Relaxed structures from a DFT study of perovskite SrZrO3 with 1 Zn for Zr and 1 O vacancy in 8 formula units; lowest arrangement found, stress-free

They can include metastable forms, forms that only their symmetry keeps from distorting, and reference structures, such as a clean host or a free molecule. Many lattices were held, and may come from another functional. Learned potentials proposed many of the starting structures, and made any amorphous part.

A crystal, started in the perovskite structure (23 O, 8 Sr, 1 Zn and 7 Zr atoms), relaxed in PBEsol with the lattice free:
39
Lattice="8.1645 -0.0042 -0.0293 -0.0042 8.1523 0.0114 -0.0293 0.0114 8.1538" pbc="T T T"
O 5.914 1.629 -0.005
O 2.287 5.895 0.007
O 5.899 6.474 0.016
Sr 7.989 8.091 0.097
Sr 4.024 8.122 0.217
O 1.772 0.017 1.653
O 0.019 2.457 1.796
O 5.683 4.086 1.777
O -0.006 5.768 1.838
Zr 2.044 2.026 2.048
Zr 6.137 2.057 2.039
Zr 6.117 6.117 2.048
Zr 2.045 6.141 2.061
O 6.527 0.006 2.3
O 4.094 1.66 2.281
O 4.095 6.499 2.263
O 2.332 4.068 2.407
Sr 0.068 4.165 3.903
Sr 4.228 4.138 4.044
O 1.828 1.569 4.113
O 6.384 2.449 4.079
O 6.335 5.737 4.072
O 1.842 6.5 4.091
Sr 3.948 8.088 4.148
Sr 8.1 8.063 4.245
O 5.919 0.004 5.657
O 4.036 2.145 5.847
O 1.642 4.055 5.835
O 4.054 5.943 5.903
Zr 6.127 2.011 6.113
Zr 1.978 2.205 6.072
Zn 2.002 6.012 6.087
Zr 6.104 6.137 6.119
O 0.037 1.579 6.37
O -0.019 6.441 6.383
O 6.269 4.057 6.525
Sr 4.082 4.195 8.011
O 2.327 2.237 8.112
Sr 0.136 4.25 8.053

A crystal, started in the perovskite structure (23 O, 8 Sr, 1 Zn and 7 Zr atoms), relaxed in r2SCAN+rVV10 with the lattice free:
39
Lattice="8.1863 -0.0031 -0.0196 -0.003 8.1655 0.0084 -0.0196 0.0084 8.1737" pbc="T T T"
O 5.928 1.638 -0.001
O 2.277 5.927 0.005
O 5.933 6.479 0.019
Sr 8.025 8.105 0.1
Sr 4.033 8.127 0.186
O 1.768 0.014 1.687
O 0.02 2.449 1.796
O 5.711 4.092 1.778
O -0.005 5.78 1.855
Zr 6.152 2.061 2.049
Zr 2.052 2.027 2.055
Zr 6.135 6.125 2.056
Zr 2.052 6.15 2.068
O 6.531 0.005 2.315
O 4.106 1.673 2.293
O 4.106 6.494 2.258
O 2.34 4.073 2.395
Sr 0.075 4.175 3.937
O 1.834 1.586 4.125
O 6.405 2.447 4.095
Sr 4.223 4.151 4.067
O 6.34 5.749 4.087
O 1.862 6.494 4.106
Sr 3.982 8.099 4.155
Sr 8.134 8.077 4.242
O 5.958 0.004 5.683
O 4.055 2.121 5.866
O 1.697 4.061 5.86
O 4.07 5.986 5.94
Zr 6.151 2.012 6.132
Zr 1.996 2.201 6.09
Zn 2.016 6.029 6.107
Zr 6.132 6.148 6.138
O 0.046 1.601 6.387
O -0.005 6.438 6.379
O 6.287 4.064 6.534
Sr 4.091 4.201 8.044
O 2.344 2.212 8.134
Sr 0.132 4.247 8.078

A crystal, started in the perovskite structure (23 O, 8 Sr, 1 Zn and 7 Zr atoms), relaxed in LDA with the lattice free:
39
Lattice="8.0934 -0.0038 -0.0304 -0.0038 8.077 0.0127 -0.0304 0.0127 8.0811" pbc="T T T"
O 5.851 1.599 -0.005
O 5.837 6.429 0.015
Sr 7.912 8.011 0.101
Sr 3.973 8.046 0.216
O 1.745 0.018 1.63
O 0.019 2.456 1.766
O 5.609 4.049 1.758
O -0.006 5.704 1.811
Zr 2.027 2.009 2.031
Zr 6.084 2.039 2.02
Zr 2.028 6.085 2.043
Zr 6.061 6.061 2.03
O 6.49 0.007 2.285
O 4.059 1.631 2.276
O 4.057 6.46 2.25
O 2.321 4.033 2.395
Sr 0.08 4.13 3.863
O 6.343 2.445 4.044
Sr 4.199 4.095 4.007
O 6.287 5.669 4.036
O 1.801 1.546 4.076
O 1.819 6.441 4.062
Sr 3.899 8.012 4.125
Sr 8.027 7.986 4.216
O 5.863 8.082 5.599
O 4.003 2.13 5.778
O 1.625 4.026 5.786
O 4.01 5.888 5.842
Zr 1.962 2.183 6.019
Zn 1.983 5.958 6.033
Zr 6.077 1.993 6.058
Zr 6.049 6.081 6.064
O 0.037 1.556 6.325
O -0.013 6.383 6.334
O 6.213 4.021 6.486
Sr 4.045 4.156 7.929
O 2.327 2.22 8.041
Sr 0.145 4.213 7.972
O 2.245 5.856 8.081
